First-principles data

At the r²SCAN with half a core hole level, an O atom (of a hydroxyl; neighbours Ga at 1.87 Å (which has 4 O), In at 2.21 Å (6 O); H at 0.991 Å; 0.99 Å from the defect) at interstitial H (charge +1; as a hydroxyl; nearest metals Ga at 2.4 Å, Ga at 2.5 Å, In at 2.5 Å, In at 2.6 Å and Zn at 3.3 Å) in amorphous InGaZnO4 (1 eV broadening, energy scale calibrated to ZnO's measured peak) (remark: not checked against measurements; a learned potential made the glass) shows an O K-edge absorption intensity at the top of peak 1 of 2 (as a cross section) of 0.88 Mb and a X-ray absorption cross-section σ at the 2nd of 2 O K-edge peaks of 1.39 Mb.